{"compound": "Sb-doped Si3Ge (P-4m2, 2.08% of Si sites substituted, 7.5×10²⁰ cm⁻³)", "system": "ordered alloy, periodic array of neutral dopants, site beside 2 Si and 2 Ge, at the undoped r2SCAN lattice, site symmetry mm2, no spin-orbit coupling", "method": "r²SCAN", "remark": "not checked against measurements; another form is close in energy, and other methods may prefer it", "carrier group velocity at the Fermi surface divided by that of the pristine host band, corrected for the array's zone folding": 1, "unfolded spectral weight at the Fermi level [%]": 98, "Sb band character at EF [%]": 4.8, "projected weight of the undoped band on the atom to be replaced, at the Fermi surface [%]": 1.5}
{"compound": "Si3Ge (P-4m2) with Sn on 1.56% of the Ge sites (1.9×10²⁰ cm⁻³)", "system": "ordered alloy, periodic array of neutral dopants, at the undoped r2SCAN lattice, no spin-orbit coupling", "method": "TASK on r2SCAN geometries", "remark": "not checked against measurements", "conduction band velocity normalized to the undoped band's at the level one electron per dopant would reach (corrected for the dopant array's band folding)": 1, "Bloch spectral weight of the unfolded CB where EF would lie if each dopant donated one electron [%]": 100, "fraction of conduction-band weight on tin at the level one electron per dopant would fill to [%]": 0.7, "pre-doping CB weight on the replaced atom at EF for 1 e⁻ per dopant [%]": 0.6}
{"compound": "Nb-doped 2H-MoSe2 (P63/mmc, 12.5% of Mo sites substituted, 2.0×10²¹ cm⁻³)", "system": "bulk layered material, ordered neutral dopants, lattice constants fixed at pristine r2SCAN+rVV10 values, SOC neglected", "method": "LAK on r2SCAN+rVV10 geometries", "remark": "not checked against measurements", "carrier group velocity at the Fermi surface divided by that of the pristine host band, corrected for the array's zone folding": 0.96, "unfolded spectral weight at the Fermi level [%]": 88, "Nb band character at EF [%]": 7.4, "projected weight of the undoped band on the atom to be replaced, at the Fermi surface [%]": 9.4}
{"compound": "B-doped SiGe (F-43m, 7.3×10²⁰ cm⁻³, 3.12% of Si sites substituted)", "system": "ordered alloy, neutral dopants in a periodic supercell, undoped r2SCAN lattice parameters, without SOC", "method": "r²SCAN", "remark": "not checked against measurements", "carrier group velocity at the Fermi surface divided by that of the pristine host band, corrected for the array's zone folding": 1, "unfolded spectral weight at the Fermi level [%]": 99, "B band character at EF [%]": 1.7, "projected weight of the undoped band on the atom to be replaced, at the Fermi surface [%]": 1.3}
{"compound": "3C-SiC:P (F-43m, [P] = 1.8×10²¹ cm⁻³, 3.7% of C sites)", "system": "periodic charge-neutral doping, pristine r2SCAN lattice constants, SOC not included", "method": "r²SCAN", "remark": "not checked against measurements", "carrier group velocity at the Fermi surface divided by that of the pristine host band, corrected for the array's zone folding": 0.99, "unfolded spectral weight at the Fermi level [%]": 96, "P band character at EF [%]": 3.7, "projected weight of the undoped band on the atom to be replaced, at the Fermi surface [%]": 1.1}
{"compound": "ZnO (P63mc) with Ta on 2.78% of the Zn sites (1.2×10²¹ cm⁻³)", "system": "periodic array of neutral dopants, at the undoped r2SCAN lattice, site symmetry 3m, no spin-orbit coupling", "method": "HSE06 on r2SCAN geometries", "remark": "not checked against measurements; its carriers are neither clearly free nor bound", "conduction band velocity normalized to the undoped band's at the level one electron per dopant would reach (corrected for the dopant array's band folding)": 0.84, "Bloch spectral weight of the unfolded CB where EF would lie if each dopant donated one electron [%]": 67, "fraction of conduction-band weight on tantalum at the level one electron per dopant would fill to [%]": 2.3, "pre-doping CB weight on the replaced atom at EF for 1 e⁻ per dopant [%]": 1.3}
{"compound": "GaN:Si (P6_3mc, N_Si = 6.1×10²⁰ cm⁻³, substitutional on 1.39% of the Ga sublattice)", "system": "periodic charge-neutral doping, pristine r2SCAN lattice constants, SOC not included", "method": "LAK on r2SCAN geometries", "remark": "not checked against measurements", "carrier group velocity at the Fermi surface divided by that of the pristine host band, corrected for the array's zone folding": 1, "unfolded spectral weight at the Fermi level [%]": 99, "Si band character at EF [%]": 0.4, "projected weight of the undoped band on the atom to be replaced, at the Fermi surface [%]": 0.5}
{"compound": "GaN:S (P6_3mc, N_S = 9.2×10²⁰ cm⁻³, substitutional on 2.08% of the N sublattice)", "system": "periodic charge-neutral doping, pristine r2SCAN lattice constants, SOC not included", "method": "r²SCAN", "remark": "not checked against measurements", "carrier group velocity at the Fermi surface divided by that of the pristine host band, corrected for the array's zone folding": 0.99, "unfolded spectral weight at the Fermi level [%]": 97, "S band character at EF [%]": 0.7, "projected weight of the undoped band on the atom to be replaced, at the Fermi surface [%]": 1.4}
{"compound": "Al-doped SiGe (F-43m, 2.2×10²⁰ cm⁻³, 0.926% of Si sites substituted)", "system": "ordered alloy, neutral dopants in a periodic supercell, undoped r2SCAN lattice parameters, without SOC", "method": "LAK on r2SCAN geometries", "remark": "not checked against measurements", "carrier group velocity at the Fermi surface divided by that of the pristine host band, corrected for the array's zone folding": 0.98, "unfolded spectral weight at the Fermi level [%]": 93, "Al band character at EF [%]": 1.2, "projected weight of the undoped band on the atom to be replaced, at the Fermi surface [%]": 0.4}
{"compound": "Al-doped SiGe (F-43m, 8.7×10²⁰ cm⁻³, 3.7% of Ge sites substituted)", "system": "ordered alloy, neutral dopants in a periodic supercell, undoped r2SCAN lattice parameters, without SOC", "method": "HSE06 on r2SCAN geometries", "remark": "not checked against measurements", "carrier group velocity at the Fermi surface divided by that of the pristine host band, corrected for the array's zone folding": 0.99, "unfolded spectral weight at the Fermi level [%]": 93, "Al band character at EF [%]": 3.3, "projected weight of the undoped band on the atom to be replaced, at the Fermi surface [%]": 2.2}
{"compound": "In2O3 (Ia-3) with Si on 3.12% of the In sites (9.5×10²⁰ cm⁻³)", "system": "periodic array of neutral dopants, site beside 6 O, at the undoped r2SCAN lattice, site symmetry -3, no spin-orbit coupling", "method": "HSE06 on r2SCAN geometries", "remark": "not checked against measurements; another form is close in energy, and other methods may prefer it", "carrier group velocity at the Fermi surface divided by that of the pristine host band, corrected for the array's zone folding": 1, "unfolded spectral weight at the Fermi level [%]": 97, "Si band character at EF [%]": 0.9, "projected weight of the undoped band on the atom to be replaced, at the Fermi surface [%]": 1.7}
{"compound": "arsenic-doped 2H-MoSe2 (P63/mmc) at a doping level of 6.7×10²⁰ atoms/cm³ (2.08% Se-site substitution)", "system": "bulk layered material, ordered neutral dopants, lattice constants fixed at pristine r2SCAN+rVV10 values, SOC neglected", "method": "LAK on r2SCAN+rVV10 geometries", "remark": "not checked against measurements", "carrier group velocity at the Fermi surface divided by that of the pristine host band, corrected for the array's zone folding": 0.96, "unfolded spectral weight at the Fermi level [%]": 79, "As band character at EF [%]": 3.7, "projected weight of the undoped band on the atom to be replaced, at the Fermi surface [%]": 0.5}
{"compound": "As-doped 2H-MoS2 (P63/mmc, 6.25% of S sites substituted, 2.3×10²¹ cm⁻³)", "system": "bulk layered material, ordered neutral dopants, lattice constants fixed at pristine r2SCAN+rVV10 values, SOC neglected", "method": "r2SCAN on r2SCAN+rVV10 geometries", "remark": "not checked against measurements; the band is ill-defined at some k-points; the mass is rough, as the band is strongly mixed", "carrier group velocity at the Fermi surface divided by that of the pristine host band, corrected for the array's zone folding": 0.90}
{"compound": "4H-SiC (P63mc) doped with nitrogen to 1.3×10²¹ cm⁻³ (2.78% of the silicon sites)", "system": "periodically repeated neutral dopants, k site coordinated by 4 C, r2SCAN lattice constants of the pristine host, site symmetry m, no SOC", "method": "LAK on r2SCAN geometries", "remark": "not checked against measurements; another form is close in energy, and other methods may prefer it", "conduction band velocity normalized to the undoped band's at the level one electron per dopant would reach (corrected for the dopant array's band folding)": 0.83, "Bloch spectral weight of the unfolded CB where EF would lie if each dopant donated one electron [%]": 69, "fraction of conduction-band weight on nitrogen at the level one electron per dopant would fill to [%]": 7.8, "pre-doping CB weight on the replaced atom at EF for 1 e⁻ per dopant [%]": 1.7}
{"compound": "As-doped Ge (Fd-3m, 3.4×10²⁰ cm⁻³, 0.781 at.% substitutional As)", "system": "periodically doped with neutral impurities, r2SCAN cell parameters from before doping, excluding SOC, CB edge read at the L point", "method": "HSE06 on r2SCAN geometries", "remark": "not checked against measurements", "carrier group velocity at the Fermi surface divided by that of the pristine host band, corrected for the array's zone folding": 1.02, "unfolded spectral weight at the Fermi level [%]": 96, "As band character at EF [%]": 5.2, "projected weight of the undoped band on the atom to be replaced, at the Fermi surface [%]": 0.8}
{"compound": "Se-doped InP (F-43m, 6.1×10²⁰ cm⁻³, 3.12% of P sites substituted)", "system": "periodically arranged neutral impurities, cell dimensions from r2SCAN+rVV10 for the undoped crystal, no spin-orbit interaction", "method": "LAK on r2SCAN geometries", "remark": "not checked against measurements", "carrier group velocity at the Fermi surface divided by that of the pristine host band, corrected for the array's zone folding": 0.98, "unfolded spectral weight at the Fermi level [%]": 98, "Se band character at EF [%]": 2.4, "projected weight of the undoped band on the atom to be replaced, at the Fermi surface [%]": 1.3}
{"compound": "SnO2 (P42/mnm) with Zr on 6.25% of the Sn sites (1.7×10²¹ cm⁻³)", "system": "periodic array of neutral dopants, at the undoped r2SCAN lattice, no spin-orbit coupling", "method": "HSE06 on r2SCAN geometries", "remark": "not checked against measurements", "conduction band velocity normalized to the undoped band's at the level one electron per dopant would reach (corrected for the dopant array's band folding)": 0.98, "Bloch spectral weight of the unfolded CB where EF would lie if each dopant donated one electron [%]": 92, "fraction of conduction-band weight on zirconium at the level one electron per dopant would fill to [%]": 0.8, "pre-doping CB weight on the replaced atom at EF for 1 e⁻ per dopant [%]": 3.3}
{"compound": "β-Ga2O3 (C2/m) containing Cl_O defects at 6.3×10²⁰ cm⁻³ (1.11% of all O sites)", "system": "periodic array of neutral dopants, site beside 3 Ga (1 of them tetrahedral), at the undoped r2SCAN lattice, no spin-orbit coupling", "method": "LAK on r2SCAN geometries", "remark": "not checked against measurements", "carrier group velocity at the Fermi surface divided by that of the pristine host band, corrected for the array's zone folding": 1, "unfolded spectral weight at the Fermi level [%]": 99, "Cl band character at EF [%]": 0.6, "projected weight of the undoped band on the atom to be replaced, at the Fermi surface [%]": 0.5}
{"compound": "Bi-doped Ge (Fd-3m, 8.1×10²⁰ cm⁻³, 1.85 at.% substitutional Bi)", "system": "periodically doped with neutral impurities, r2SCAN cell parameters from before doping, excluding SOC, CB edge read at the L point", "method": "LAK on r2SCAN geometries", "remark": "not checked against measurements", "carrier group velocity at the Fermi surface divided by that of the pristine host band, corrected for the array's zone folding": 0.97, "unfolded spectral weight at the Fermi level [%]": 89, "Bi band character at EF [%]": 6.6, "projected weight of the undoped band on the atom to be replaced, at the Fermi surface [%]": 1.9}
{"compound": "InGaZnO4 (R3m) with F on 2.78% of the O sites (1.4×10²¹ cm⁻³)", "system": "crystal with Ga and Zn in separate layers, periodic array of neutral dopants, site beside 1 Ga and 3 Zn, at the undoped r2SCAN lattice, site symmetry m, no spin-orbit coupling", "method": "r²SCAN", "remark": "not checked against measurements; another form is close in energy, and other methods may prefer it", "carrier group velocity at the Fermi surface divided by that of the pristine host band, corrected for the array's zone folding": 1, "unfolded spectral weight at the Fermi level [%]": 98, "F band character at EF [%]": 0.6, "projected weight of the undoped band on the atom to be replaced, at the Fermi surface [%]": 1.2}
{"compound": "InGaZnO4 (R3m) with Sb on 25% of the In sites (3.1×10²¹ cm⁻³)", "system": "crystal with Ga and Zn in separate layers, periodic array of neutral dopants, at the undoped r2SCAN lattice, no spin-orbit coupling", "method": "LAK on r2SCAN geometries", "remark": "not checked against measurements", "conduction band velocity normalized to the undoped band's at the level one electron per dopant would reach (corrected for the dopant array's band folding)": 0.92, "Bloch spectral weight of the unfolded CB where EF would lie if each dopant donated one electron [%]": 72, "fraction of conduction-band weight on antimony at the level one electron per dopant would fill to [%]": 7.8, "pre-doping CB weight on the replaced atom at EF for 1 e⁻ per dopant [%]": 5.9}
{"compound": "GaN:Te (P6_3mc, N_Te = 6.1×10²⁰ cm⁻³, substitutional on 1.39% of the N sublattice)", "system": "periodic charge-neutral doping, pristine r2SCAN lattice constants, SOC not included", "method": "TASK on r2SCAN geometries", "remark": "not checked against measurements", "carrier group velocity at the Fermi surface divided by that of the pristine host band, corrected for the array's zone folding": 0.99, "unfolded spectral weight at the Fermi level [%]": 93, "Te band character at EF [%]": 0.4, "projected weight of the undoped band on the atom to be replaced, at the Fermi surface [%]": 0.9}
{"compound": "B-doped SiGe (F-43m, 3.7×10²⁰ cm⁻³, 1.56% of Ge sites substituted)", "system": "ordered alloy, neutral dopants in a periodic supercell, undoped r2SCAN lattice parameters, without SOC", "method": "r²SCAN", "remark": "not checked against measurements", "carrier group velocity at the Fermi surface divided by that of the pristine host band, corrected for the array's zone folding": 0.99, "unfolded spectral weight at the Fermi level [%]": 99, "B band character at EF [%]": 0.9, "projected weight of the undoped band on the atom to be replaced, at the Fermi surface [%]": 0.9}
{"compound": "GaAs (F-43m) with Te on 3.12% of the As sites (6.9×10²⁰ cm⁻³)", "system": "periodic array of neutral dopants, at the undoped r2SCAN lattice, no spin-orbit coupling", "method": "TASK on r2SCAN geometries", "remark": "not checked against measurements", "carrier group velocity at the Fermi surface divided by that of the pristine host band, corrected for the array's zone folding": 1, "unfolded spectral weight at the Fermi level [%]": 98, "Te band character at EF [%]": 1.7, "projected weight of the undoped band on the atom to be replaced, at the Fermi surface [%]": 1.2}